DFT results

Crystal & Symmetry & Functional & Remark & Result \\
\hline
rock-salt thulium bismuthide & - & r2SCAN with spin–orbit coupling & The undoped crystal's own electrons and holes change the coefficient by 10 μV/K or more up to 10²¹ per cm³ at 300 K, up to 10²¹ at 600 K and up to 10²¹ at 900 K, and the second set's often at heavier doping and lower temperature too. Those values, of which some even have their sign reversed, hang on the overlap, and on giving electrons and holes the same relaxation time. r2SCAN can close a real gap. In the DFT code and without spin-orbit coupling, HSE06 gives these bands no gap & intrinsic charge-carrier density (n$_{i}$, 300 K) 6.4e+20 cm⁻³; intrinsic charge-carrier density (n$_{i}$, 600 K) 6.6e+20 cm⁻³; intrinsic charge-carrier density (n$_{i}$, 900 K) 6.9e+20 cm⁻³ \\
CdIn$_{4}$P$_{4}$Se & R3m & HSE06 with spin–orbit coupling & - & intrinsic charge-carrier density (n$_{i}$, 900 K) 7.9e+15 cm⁻³ \\